Calculated properties

Formula  System  Theory  Remark  sum of the two in-plane components of the infrared intensity per cell [km/mol]
α-cristobalite SiO2(101) with 4.9 single silanols per nm²  band of the O-H stretch of hydrogen-bonded OH bonded to Si (mixed with the O-H stretch of weakly hydrogen-bonded OH bonded to Hf and Si; the higher in wavenumber of 2 such; one mode per cell) at the reacting site after the step O-HfCl3* + glycol → O-HfCl2(OCH2CH2OH)* + HCl (earlier: HfCl4 binds at O-H and loses Cl as HCl), 1.6 nm² cell  DFT (PBEsol)  not checked against measurements; another conformer than in r2SCAN+rVV10; the product may have lower forms; rough, from few k-points  990